Calculated properties

At the DD-RSH-CAM level, an Ag self-interstitial in AgBi3O2(PO4)2 (space group P1, No. 1) shows an E(0/+1) - E_VBM of 3.41 eV, an E_CBM - E(0/+1) of 1.65 eV, an E(−1/0) - E_VBM of 3.47 eV and an E_CBM - E(−1/0) of 1.59 eV. At the r²SCAN level, a neutral Ga monovacancy in In3Ga5O12 (space group Ia-3d, No. 230) (site 24d at 0.38 0 0.25, Ga-rich) shows an unrelaxed E_form of 9.76 eV and a total moment difference (final − initial) of 1 μ_B. According to r2SCAN with HSE06 band edges, N on O's site in Sn3O4 (space group P42/mbc) (site 8h at 0.1 0.62 0) (remark: further charges may be stable) has an E(−1/0) - E_VBM of 0.69 eV and an E_CBM - E(−1/0) of 1.67 eV. According to HSE06, In incorporated on the Si sublattice in Si2ON2 (space group Cmc21, No. 36) (remark: further charges may be stable) has an E(0/+1) - E_VBM of 0.07 eV, an E_CBM - E(0/+1) of 6.52 eV, an E(−1/0) - E_VBM of 0.82 eV and an E_CBM - E(−1/0) of 5.77 eV. According to r2SCAN with HSE06 band edges, Cl on Se's site in RhPSe (space group P213) (remark: further charges may be stable) has an E(0/+1) - E_VBM of 1.65 eV and an E_CBM - E(0/+1) of 0.20 eV. At the r²SCAN level, the (101) surface of YCoGe (space group Pnma, No. 62) (outermost layer YGe, subsurface Y) shows a γ_surf of 1.13 J/m². According to r2SCAN with HSE06 band edges, Sb vacancy in Tb3Cu3Sb4 (space group I-43d) (in the growth that favours it most) has a formation energy with the Fermi level at midgap of 2.58 eV. At the r²SCAN level, the (100) surface of PtGaTaO6 (space group P42nm, No. 102) (outermost layer 3 O, subsurface PtGaTa) shows an E − E_VBM of occupied surface states of 0.33 eV, an offset of the empty surface band minimum below the bulk CBM of 0.35 eV and an azimuthally averaged tensile surface stress of 1.4 N/m. At the HSE06 level, Li incorporated on the Zn sublattice in Zn4V2O9 (space group P21, No. 4) (site 2a at 0.26 0.38 0.74) (remark: further charges may be stable) shows an E(−1/+1) - E_VBM of 0.70 eV and an E_CBM - E(−1/+1) of 3.30 eV. According to r2SCAN+rVV10, the (100) surface of KBiP2S7 (space group P21/c, No. 14) (outermost layer KS2, subsurface S) has a γ_surf of 0.24 J/m². At the r²SCAN level, B2 WMo (space group Pm-3m, No. 221) shows a heat of formation of -0.01 eV/atom. At the r²SCAN level, an electron trapped by its own lattice distortion in B6P (space group R-3m, No. 166) (remark: no self-trapped carrier was found) shows a trapping energy E_trap of 0.00 eV.